DFT results

With r2SCAN+rVV10 shifted to the HSE06 gap, we obtain for AcAgCl4 (C2/m) a refractive index extrapolated to infinite wavelength of 1.84, an optical permittivity ε_opt of 3.39, an optical constant n at 589 nm of 1.87, a birefringence Δn at long wavelengths of 0.036, an optical birefringence at 589 nm of 0.039 and a νd of 41.
Calculations on triclinic C20H25NO4 (P1) with r2SCAN+rVV10 shifted to the HSE06 gap yield a refractive index extrapolated to infinite wavelength of 1.68, an optical permittivity ε_opt of 2.81, an optical constant n at 589 nm of 1.72, a birefringence Δn at long wavelengths of 0.258, an optical birefringence at 589 nm of 0.311 and a νd of 22.
Calculations on KLi3Th2Se6 (C2/m) with r2SCAN+rVV10 shifted to the HSE06 gap yield a refractive index extrapolated to infinite wavelength of 2.39, an optical permittivity ε_opt of 5.71, an optical constant n at 589 nm of 2.56, a birefringence Δn at long wavelengths of 0.131, an optical birefringence at 589 nm of 0.161 and an absorption threshold for vertical transitions at α = 1 μm⁻¹ of 2.96 eV.
With r2SCAN shifted to the HSE06 gap, we obtain for orthorhombic SrScO(BO3) (Pnma) a refractive index extrapolated to infinite wavelength of 1.77, an optical permittivity ε_opt of 3.14, an optical constant n at 589 nm of 1.79, a birefringence Δn at long wavelengths of 0.022, an optical birefringence at 589 nm of 0.023 and a νd of 51.
Calculations on tetragonal Fr2TlNbO4 (I-4) with r2SCAN shifted to the HSE06 gap yield a refractive index extrapolated to infinite wavelength of 1.91, an optical permittivity ε_opt of 3.66, an optical constant n at 589 nm of 1.97, a birefringence Δn at long wavelengths of 0.004, an optical birefringence at 589 nm of 0.007 and a νd of 23.
Calculations on CaFe2Cl6 (C2/m) with r2SCAN+U+rVV10 shifted to the HSE06 gap yield a refractive index extrapolated to infinite wavelength of 1.81, an optical permittivity ε_opt of 3.27, an optical constant n at 589 nm of 1.84, a birefringence Δn at long wavelengths of 0.063, an optical birefringence at 589 nm of 0.070 and a νd of 35.
With r2SCAN+rVV10 shifted to the HSE06 gap, we obtain for triclinic C14H11BrN2O4 (P-1) a refractive index extrapolated to infinite wavelength of 1.90, an optical permittivity ε_opt of 3.62, an optical constant n at 589 nm of 2.03, a birefringence Δn at long wavelengths of 0.615, an optical birefringence at 589 nm of 0.770 and an absorption threshold for vertical transitions at α = 1 μm⁻¹ of 2.60 eV.
With r2SCAN+rVV10 shifted to the HSE06 gap, we obtain for trigonal RbKPb2As2 (P3m1) a refractive index extrapolated to infinite wavelength of 3.28, an optical permittivity ε_opt of 10.8, an optical constant n at 589 nm of 3.92, a birefringence Δn at long wavelengths of 0.460, an optical birefringence at 589 nm of 1.128 and an absorption threshold for vertical transitions at α = 1 μm⁻¹ of 0.85 eV.
Calculations on triclinic C9H11Cd2NO13 (P-1) with r2SCAN+rVV10 shifted to the HSE06 gap yield a refractive index extrapolated to infinite wavelength of 1.73, an optical permittivity ε_opt of 3.00, an optical constant n at 589 nm of 1.77, a birefringence Δn at long wavelengths of 0.191, an optical birefringence at 589 nm of 0.219 and a νd of 29.
With r2SCAN+rVV10 shifted to the HSE06 gap, we obtain for Fr2Ga2SeS3 (P1) a refractive index extrapolated to infinite wavelength of 2.05, an optical permittivity ε_opt of 4.18, an optical constant n at 589 nm of 2.11, a birefringence Δn at long wavelengths of 0.123, an optical birefringence at 589 nm of 0.137 and a νd of 21.
Calculations on monoclinic Rb3LaTb2Se6 (C2/m) with r2SCAN+rVV10 shifted to the HSE06 gap yield a refractive index extrapolated to infinite wavelength of 2.25, an optical permittivity ε_opt of 5.08, an optical constant n at 589 nm of 2.40, a birefringence Δn at long wavelengths of 0.112, an optical birefringence at 589 nm of 0.153 and a νd of 11.
Calculations on orthorhombic CuScSnSe3 (Pnma) with r2SCAN shifted to the HSE06 gap yield a refractive index extrapolated to infinite wavelength of 3.02, an optical permittivity ε_opt of 9.15, an optical constant n at 589 nm of 3.59, a birefringence Δn at long wavelengths of 0.147, an optical birefringence at 589 nm of 0.239 and an absorption threshold for vertical transitions at α = 1 μm⁻¹ of 2.15 eV.
Calculations on monoclinic Ga2O3 with r2SCAN shifted to the HSE06 gap yield a refractive index extrapolated to infinite wavelength of 1.86, an optical permittivity ε_opt of 3.47, an optical constant n at 589 nm of 1.89, a birefringence Δn at long wavelengths of 0.024, an optical birefringence at 589 nm of 0.022 and a νd of 43. Measurements on Ga2O3 (C2/m) find a refractive index of 1.89 (β) and an electronic permittivity of 3.6 (β).
Calculations on NaTi2SbO6 (P4mm) with r2SCAN shifted to the HSE06 gap yield a refractive index extrapolated to infinite wavelength of 2.11, an optical permittivity ε_opt of 4.45, an optical constant n at 589 nm of 2.17, a birefringence Δn at long wavelengths of 0.070, an optical birefringence at 589 nm of 0.071 and a νd of 24.
With r2SCAN+rVV10 shifted to the HSE06 gap, we obtain for C4H12CuN2O4 (P21/c) a refractive index extrapolated to infinite wavelength of 1.59, an optical permittivity ε_opt of 2.54, an optical constant n at 589 nm of 1.61, a birefringence Δn at long wavelengths of 0.109, an optical birefringence at 589 nm of 0.115 and a νd of 56.
With r2SCAN+rVV10 shifted to the HSE06 gap, we obtain for trigonal RbSrYCl6 (P-31c) a refractive index extrapolated to infinite wavelength of 1.61, an optical permittivity ε_opt of 2.59, an optical constant n at 589 nm of 1.63, a birefringence Δn at long wavelengths of 0.016, an optical birefringence at 589 nm of 0.017 and a νd of 45.
With r2SCAN shifted to the HSE06 gap, we obtain for triclinic Ba9Ta2(N3)N9 (P-1) a refractive index extrapolated to infinite wavelength of 2.38, an optical permittivity ε_opt of 5.65, an optical constant n at 589 nm of 2.63, a birefringence Δn at long wavelengths of 0.126, an optical birefringence at 589 nm of 0.224 and an absorption threshold for vertical transitions at α = 1 μm⁻¹ of 2.32 eV.
With r2SCAN shifted to the HSE06 gap, we obtain for Ag2PbSnF8 (P2/m) a refractive index extrapolated to infinite wavelength of 1.66, an optical permittivity ε_opt of 2.74, an optical constant n at 589 nm of 1.68, a birefringence Δn at long wavelengths of 0.027, an optical birefringence at 589 nm of 0.027 and a νd of 39.
With r2SCAN shifted to the HSE06 gap, we obtain for cubic Rb4AgCd3F12 (Im-3m) a refractive index extrapolated to infinite wavelength of 1.58, an optical permittivity ε_opt of 2.50, an optical constant n at 589 nm of 1.77, an absorption threshold for vertical transitions at α = 1 μm⁻¹ of 2.11 eV, a computed absorption edge offset above Eg of 0.11 eV and an absorption threshold for vertical transitions at α = 10 μm⁻¹ of 2.81 eV.
With r2SCAN shifted to the HSE06 gap, we obtain for monoclinic K2IrH2F8 (P2_1/c) a refractive index extrapolated to infinite wavelength of 1.48, an optical permittivity ε_opt of 2.20, an optical constant n at 589 nm of 1.50, a birefringence Δn at long wavelengths of 0.052, an optical birefringence at 589 nm of 0.069 and an absorption threshold for vertical transitions at α = 1 μm⁻¹ of 2.48 eV.
Calculations on trigonal TbAl3Cl12 (P3_112) with r2SCAN+rVV10 shifted to the HSE06 gap yield a refractive index extrapolated to infinite wavelength of 1.63, an optical permittivity ε_opt of 2.66, an optical constant n at 589 nm of 1.65, a birefringence Δn at long wavelengths of 0.008, an optical birefringence at 589 nm of 0.009 and a νd of 47.
Calculations on KNaS (Pnma) with r2SCAN shifted to the HSE06 gap yield a refractive index extrapolated to infinite wavelength of 1.85, an optical permittivity ε_opt of 3.43, an optical constant n at 589 nm of 1.92, a birefringence Δn at long wavelengths of 0.019, an optical birefringence at 589 nm of 0.025 and a νd of 17.
Calculations on tetragonal Rb4AgCu3F12 (I4/mmm) with r2SCAN shifted to the HSE06 gap yield a refractive index extrapolated to infinite wavelength of 3.06, an optical permittivity ε_opt of 9.39, an optical constant n at 589 nm of 1.09, a birefringence Δn at long wavelengths of 0.825, an optical birefringence at 589 nm of 0.306 and an absorption threshold for vertical transitions at α = 1 μm⁻¹ of 0.52 eV.
With r2SCAN+rVV10 shifted to the HSE06 gap, we obtain for triclinic C18H20CoN4O6 (P-1) a refractive index extrapolated to infinite wavelength of 1.68, an optical permittivity ε_opt of 2.83, an optical constant n at 589 nm of 1.70, a birefringence Δn at long wavelengths of 0.265, an optical birefringence at 589 nm of 0.284 and a νd of 43.
With r2SCAN+rVV10 shifted to the HSE06 gap, we obtain for Nb3OBr7 (P3m1) a refractive index extrapolated to infinite wavelength of 2.63, an optical permittivity ε_opt of 6.90, an optical constant n at 589 nm of 2.51, a birefringence Δn at long wavelengths of 0.510, an optical birefringence at 589 nm of 0.279 and an absorption threshold for vertical transitions at α = 1 μm⁻¹ of 1.55 eV.
Calculations on monoclinic Cu2As2O7 (C2/c) with r2SCAN shifted to the HSE06 gap yield a refractive index extrapolated to infinite wavelength of 1.82, an optical permittivity ε_opt of 3.33, an optical constant n at 589 nm of 1.86, a birefringence Δn at long wavelengths of 0.180, an optical birefringence at 589 nm of 0.205 and a νd of 30.
With r2SCAN+U shifted to the HSE06 gap, we obtain for tetragonal RaLa2Cr2O7 (I4/mmm) a refractive index extrapolated to infinite wavelength of 2.14, an optical permittivity ε_opt of 4.59, an optical constant n at 589 nm of 2.19, a birefringence Δn at long wavelengths of 0.053, an optical birefringence at 589 nm of 0.059 and a νd of 32.
With r2SCAN+U shifted to the HSE06 gap, we obtain for orthorhombic GaCrF5 (Immm) a refractive index extrapolated to infinite wavelength of 1.46, an optical permittivity ε_opt of 2.13, an optical constant n at 589 nm of 1.47, a birefringence Δn at long wavelengths of 0.009, an optical birefringence at 589 nm of 0.008 and a νd of 75.
With r2SCAN+rVV10 shifted to the HSE06 gap, we obtain for tetragonal Rb2TcI2Cl4 (I4/mmm) a refractive index extrapolated to infinite wavelength of 2.06, an optical permittivity ε_opt of 4.24, an optical constant n at 589 nm of 2.25, a birefringence Δn at long wavelengths of 0.227, an optical birefringence at 589 nm of 0.350 and an absorption threshold for vertical transitions at α = 1 μm⁻¹ of 2.73 eV.
With r2SCAN+rVV10 shifted to the HSE06 gap, we obtain for triclinic RbBrCl4 (P-1) a refractive index extrapolated to infinite wavelength of 2.04, an optical permittivity ε_opt of 4.16, an optical constant n at 589 nm of 2.20, a birefringence Δn at long wavelengths of 0.794, an optical birefringence at 589 nm of 1.009 and a νd of 7.5.
Calculations on triclinic RbPuH2Br8 (P-1) with r2SCAN+rVV10 shifted to the HSE06 gap yield a refractive index extrapolated to infinite wavelength of 2.08, an optical permittivity ε_opt of 4.32, an optical constant n at 589 nm of 2.20, a birefringence Δn at long wavelengths of 0.111, an optical birefringence at 589 nm of 0.429 and an absorption threshold for vertical transitions at α = 1 μm⁻¹ of 1.71 eV.
With r2SCAN shifted to the HSE06 gap, we obtain for AgPuF6 (P-31c) a refractive index extrapolated to infinite wavelength of 1.95, an optical permittivity ε_opt of 3.78, an optical constant n at 589 nm of 2.84, a birefringence Δn at long wavelengths of 0.167, an optical birefringence at 589 nm of 0.599 and an absorption threshold for vertical transitions at α = 1 μm⁻¹ of 2.16 eV.